- a shorted capacitor of polar (Pca21) Hf0.5Zr0.5O2 (001) between O-ended RuO2(100) electrodes, 10 cation planes thick, ordered alloy, rutile RuO2 strained to fit the film, abrupt single-domain model, polarization counted from cubic fluorite, at the interface that the polarization points away from: r2SCAN+rVV10 (remark: not checked against measurements; the film reconstructed here) areal density of Zr(film)–O(electrode) contacts 5.0 per nm², shortest contact distance between film Zr and electrode O atoms 2.14 Å, average length of interfacial contacts between Zr atoms of the film and O atoms of the electrode 2.32 Å, areal density of Zr(film)–Ru(electrode) contacts 7.6 per nm², shortest contact distance between film Zr and electrode Ru atoms 2.93 Å, average length of interfacial contacts between Zr atoms of the film and Ru atoms of the electrode 3.36 Å